The reaction aniline → NHPh* + H* (by N-H scission, opening one of the surface's Si-O bonds) on amorphous SiO2 with 4.1 Si-CH3 groups/nm² (A = 1.45 nm², P = 10 Pa) was studied in transition-state theory on rev-vdW-DF2//r2SCAN+rVV10 (remark: this method missed its lab check on sticking probabilities; may include the release of crowding strain; one patch of a glass that a learned potential made; the product can fall back, so it assumes a further step that takes 1 s; the saddle covers only part of the step; the slab may have a lower form), where its log10 of the site-normalized net reaction rate in s⁻¹ at 150 °C, with competing channels neglected equals -11.9, its log10 of the site-normalized net reaction rate in s⁻¹ at 250 °C, with competing channels neglected equals -12.2, its log10 of the site-normalized net reaction rate in s⁻¹ at 350 °C, with competing channels neglected equals -12.5 and its log10 of the site-normalized net reaction rate in s⁻¹ at 450 °C, with competing channels neglected equals -12.6.